## ZnAl2SnN4 (No. 121)
DFT (PBEsol) results
elastic constant C13: 140.9 GPa
elastic constant C33: 244.6 GPa
elastic constant C44: 128.2 GPa
Poisson's ratio (Hill average): 0.283
longitudinal speed of sound in a polycrystal: 7.526 km/s
transverse speed of sound in a polycrystal: 4.141 km/s

## LiBaSb (P-6m2)
DFT (PBEsol) results
elastic constant C13: 12.62 GPa
elastic constant C33: 64.24 GPa
elastic constant C44: 16.99 GPa
Poisson's ratio (Hill average): 0.222
longitudinal speed of sound in a polycrystal: 3.578 km/s
transverse speed of sound in a polycrystal: 2.138 km/s

## SrRhZn (No. 187)
HSE06 hybrid DFT results
elastic constant C13: 34.71 GPa
elastic constant C33: 66.25 GPa
elastic constant C44: 25.12 GPa
Poisson's ratio (Hill average): 0.322
longitudinal speed of sound in a polycrystal: 3.855 km/s
transverse speed of sound in a polycrystal: 1.975 km/s

## Ba2SrIn (No. 99)
HSE06 hybrid DFT results
elastic constant C13: 10.17 GPa
elastic constant C33: 17.44 GPa
elastic constant C44: 8.73 GPa
Poisson's ratio (Hill average): 0.265
longitudinal speed of sound in a polycrystal: 2.416 km/s
transverse speed of sound in a polycrystal: 1.365 km/s